{"compound": "pristine TiN(100) against an amorphous SiO2 surface carrying 4.1 OH groups per nm²", "system": "initial uptake of bis(ethylbenzene)molybdenum after the inhibitor butanethiol (100 Pa; a full layer wherever it stays), precursor at 10 Pa", "method": "transition-state theory on rev-vdW-DF2//r²SCAN+rVV10 (no better than guessing on published processes)", "remark": "this method missed its lab check on sticking probabilities; first steps on ideal surfaces, not a film's selectivity; one patch of a glass that a learned potential made; the limits are for a further step that takes 1 s or no time; the slab has a lower form; this approach missed its lab check on selectivity; uptake on SiO2 is rough; uptake on TiN(100) is rough", "lower bound on log₁₀(r_TiN(100)/r_SiO2) at 150 °C": -47.9, "lower bound on log₁₀(r_TiN(100)/r_SiO2) at 250 °C": -38.8, "lower bound on log₁₀(r_TiN(100)/r_SiO2) at 350 °C": -32.5, "upper limit of lg(R_TiN(100)/R_SiO2) at T = 150 °C": -45.6, "upper limit of lg(R_TiN(100)/R_SiO2) at T = 250 °C": -34.2, "upper limit of lg(R_TiN(100)/R_SiO2) at T = 350 °C": -26.5}